scalar-relativistic PBE0 run on an isolated pair of neutral Li and Ni atoms, lowest electronic state found, head-on collision, by centre-of-mass energy (remark: not checked against measurements) finished: distance of closest approach (at 1000 eV) = 0.2612 Å, distance of closest approach (at 3000 eV) = 0.1532 Å
vdW-DF2 run on benzotriazole adsorbed on bare Ir(111), adsorbed without dissociation, 0.98/nm² (remark: the same calculation in r2SCAN+rVV10 missed its lab check) finished: adsorption energy (negative if bound) = -0.16 eV
rev-vdW-DF2 run on transition state for diffusion of O into the Al-terminated θ-CuAl2(001) surface, 1.4 O/nm², most stable subsurface site at depth ≤ 2.15 Å ↔ most stable site at depth 2.15–5 Å finished: largest displacement of a host atom = 0.44 Å, strain energy of the host lattice = 0.72 eV
LAK on r²SCAN geometries run on melt-quenched amorphous InGaZnO4 (quench rate 270 K/ps), O atom (bonded to 2 In and 2 Zn; 3.94 Å from the defect) at interstitial H (charge +1; as a hydroxyl; nearest metals Zn at 2.3 Å, In at 2.6 Å, Ga at 2.6 Å, Zn at 2.7 Å and In at 3.0 Å) (remark: such values missed their lab check; a learned potential made the glass) finished: quadrupole coupling C_Q of ¹⁷O = -1.53 MHz
r2SCAN run on non-crystalline In-Ga oxide of metal composition In:Ga = 1:1, In atom (bonded to 6 O; 3.91 Å from the defect) at an O vacancy (charge +2; the missing O was bonded to 1 In and 2 Ga; nearest metals Ga at 1.7 Å, Ga at 1.8 Å, In at 2.1 Å, Ga at 3.0 Å and Ga at 3.2 Å) (remark: such values missed their lab check, which had only other elements; a learned potential made the glass) finished: quadrupole coupling C_Q of ¹¹⁵In = 274 MHz, field-gradient asymmetry η = 0.51
optB88-vdW//r²SCAN+rVV10 run on clean (0001) surface of ruthenium, tricarbonyl(trimethylenemethane)ruthenium adsorbed on a full inhibitor layer of hexanethiol (bound by HexSH → C6H13S* + ½ H2; 5.7 per nm²), 1.57 nm² supercell (remark: not checked against measurements) finished: molecular adsorption energy (negative if bound) = -0.41 eV
B3LYP-D4/C-PCM run on the third transition state in the aqueous cleavage of the Si-O bond of Si(OSiH3)2(OH)-OSiH3 (a cluster model of SiO2) by HF with acetic acid, 3 further explicit waters, etchant at 1 mol/L, its parts already together, associative path; at this point: Si-O breaks finished: Si-O distance (bond to the leaving group) = 2.180 Å, magnitude of the imaginary frequency = 89 cm-1
r²SCAN ΔSCF on r²SCAN+rVV10 geometries run on pristine rhodium (111) substrate, Cl atom (bonded to Si; one of 2 alike) of intact adsorbed Si2Cl6, adsorbate coverage of 1.01 per nm² (remark: not checked against measurements; at best metastable, as a reacted form is lower; a charge-transfer final state, so the main line may lie higher) finished: core-level Cl 2p3/2 binding-energy shift (relative to Cl bonded to Si in gaseous Si2Cl6, after adding the adsorbate-free surface's work function) = -1.52 eV, final-state (screening) part of the Cl 2p3/2 shift (relative to Cl bonded to Si in gaseous Si2Cl6, after adding the adsorbate-free surface's work function) = -2.02 eV
r²SCAN+rVV10 run on lone Re atom on a substrate-free pristine 1T-PtS2 single layer (remark: this method missed its lab check; may not be converged) finished: energy relative to bulk Re (at its deepest site) = 3.02 eV, energy relative to bulk Re (at the transition state for passing through) = 4.76 eV
r²SCAN on HSE06 geometries run on alpha-quartz SiO2 (space group P3221), Zn on Si's site, charge -1, spin 1/2, about C2 symmetry, nucleus: O with 1 Si at 1.59 Å and 1 Zn at 1.86 Å, with the most spin, mean of 4 alike (remark: in a test radical the isotropic part was over 25% off the all-electron value) finished: isotropic ¹⁷O hyperfine coupling a = -21.8 MHz, axial ¹⁷O hyperfine coupling b (A∥ = a + 2b) = -29.9 MHz
rev-vdW-DF2 run on dissociation of adsorbed CHOH into adsorbed CH and OH on the Si-terminated C54 TiSi2(111) surface (remark: this method missed its lab check) finished: activation barrier from the adsorbed reactant = 0.38 eV
ωB97M-V//ωB97X-D3(BJ) run on gaseous Et2S2, name: diethyl disulfide finished: change in the cation's energy on relaxing from the neutral's geometry = -0.85 eV
LDA on r²SCAN+rVV10 geometries run on (11-20)-oriented 180° wall in LiNb0.364Ta0.636O3 (R3c), the Y wall, one random arrangement of 220 sites (remark: not checked against measurements) finished: wall energy = 82 mJ/m², mean barrier for the wall to move one step, held flat = 27 mJ/m²
HSE06 run on SiO2 on strained Si0.5Ge0.5(001) lattice-matched in plane to Si, Si atom (bonded to 1 H at 1.50 Å and 4 O at 1.68 to 1.76 Å; bonded to the added H; 3.3 Å into the amorphous SiO2 from the interface) at interstitial H (charge -1; 4.5 Å into the amorphous SiO2 from the interface) in a stack (remark: one small model of the interface; the alloy is an ordered stand-in) finished: intrinsic-atomic-orbital (IAO) charge of Si (ground state) = 1.53 e
rev-vdW-DF2 run on cyclic fragment cyclo[C(CH3)(Si)CHCHCHCH] on the Si-terminated PtSi(011) slab (cell axes b < a < c) finished: shortest bond from adsorbate Si to surface Pt = 2.47 Å, shortest bond from adsorbate Si to surface Si = 2.63 Å, shortest bond from adsorbate C to surface Si = 1.96 Å, longest C-C bond length within the adsorbate = 1.57 Å, C-Si bond length within the adsorbate = 1.98 Å
harmonic transition-state theory on r²SCAN+rVV10//rev-vdW-DF2 run on reaction Ni(cyclo[C(CHCH3)CHCHCHCH])(EtCp)* → Ni(EtCp)* + cyclo[C(CHCH3)CHCHCHCH]* on Ni/Si-terminated NiSi(111) (remark: the same calculation in rev-vdW-DF2 missed its lab check on barriers; the barrier may be far too high, as the path may not begin at the reactant's lowest pose) finished: log10 of the forward rate constant in s⁻¹ (200 °C) = 7.1, log10 of the forward rate constant in s⁻¹ (300 °C) = 8.4, log10 of the forward rate constant in s⁻¹ (400 °C) = 9.3, log10 of the backward rate constant in s⁻¹ (300 °C, per site at unit coverages) = -2.7
transition-state theory on r²SCAN+rVV10 run on bare TiN(100), reaction MoO2Cl2 → MoO2Cl* + Cl* at a full inhibitor layer of hexamethyldisilazane (bound by SiMe3(NHSiMe3) → Si2C6H18N* + ½ H2; 1.7 per nm²), less one molecule per cell,, 1.78 nm² cell, gas at 10 Pa (remark: not checked against measurements; its electronic state is in doubt; the product can fall back, so it assumes a further step that takes 1 s; with estimated vibrations) finished: log10 of the net rate per site in s⁻¹, ignoring competing reactions (250 °C) = -3.9, log10 of the net rate per site in s⁻¹, ignoring competing reactions (400 °C) = -2.8, log10 of the net rate per site in s⁻¹, ignoring competing reactions (550 °C) = -2.1
PBEsol run on wurtzite GaN containing 25 at.% neodymium relative to total cations, zero pressure, one Ga36Nd12N48 SQS (remark: not checked against measurements) finished: static permittivity perpendicular to c (at fixed strain) = 13.19, static permittivity along c (at fixed strain) = 15.69
PBEsol run on Li2PtIn (space group F-43m) (remark: not checked against measurements) finished: Fermi surface area summed over both spins = 32.8 Å⁻², mean Fermi velocity = 9.60 ×10⁵ m/s, density of states at the Fermi level = 0.354 states/(eV atom)
B3LYP-D4/C-PCM run on transition state in the aqueous oxidation of the Ge-H bond of GeH(GeH3)2-H (a cluster model of germanium) by HO2⁻, 3 further explicit waters, etchant at 1 mol/L, one-step oxidation; at this point: Ge-O forms, H-O forms, Ge-H breaks and O-O breaks finished: Ge-H distance (bond to the leaving group) = 1.661 Å, magnitude of the imaginary frequency = 743 cm-1, Ge-O distance (forming bond) = 2.882 Å, angle between the forming bond and the bond to the leaving group = 10 degrees
r²SCAN+rVV10 run on bare Mo(110), reaction Hf(NMe2)4 → Hf(NMe2)3* + NMe2* (Hf(NMe2)4 = tetrakis(dimethylamido)hafnium) at a full inhibitor layer of butylphosphonic acid (bound by BuPO3H2 → PC4H10O3* + ½ H2; 5.9 per nm²), 1.54 nm² cell (remark: not checked against measurements; a structure isn't fully relaxed; a surface atom is drawn up, over an unknown barrier; an inhibitor lifts off the surface, over an unknown barrier; includes a rearrangement of the surface; its electronic state is in doubt; the inhibitors move aside, over an unknown barrier; the top may be a constrained point on the way into the layer) finished: transition-state energy (relative to the separated reactants) = 6.23 eV, shift of the transition-state energy by the inhibitor (inhibited less uninhibited surface, each at its best site) = 9.42 eV
CCSD(T)//ωB97X-D3(BJ) run on gas-phase abstraction Al(CH3CH(CH3)O)(CH3)2 + OH → Al(CH3CH(CH2)O)(CH3)2 + H2O finished: reaction enthalpy at 298 K = -64.7 kJ/mol
r²SCAN+rVV10 run on OH adsorbed on aminated monoclinic HfO2(001), with 3.8 bridging NH2 and 3.8 bridging OH per nm², coverage 0.95 per nm², intact (remark: the surface is metastable, as it has a lower form) finished: shortest bond from adsorbate O to surface Hf = 2.11 Å, largest change in O-H bond length on adsorption = -0.008 Å
r²SCAN+rVV10 run on hydroxylated wurtzite ZnO(0001), with 5.6 bridging OH per nm², reaction O-ZnEt* + O3 → O-Zn(OOOEt)* (oxidant's insertion; following O-H* + ZnEt2 → O-ZnEt* + C2H6; the grafted Zn is bonded to one O and one OH of the surface), 1.08 nm² cell (remark: not checked against measurements; an electron probably moves on adsorption; its electronic state is in doubt; the polar slab has an unscreened field; the surface has already gained unpaired spins) finished: adsorption energy before reaction (negative if bound) = -1.82 eV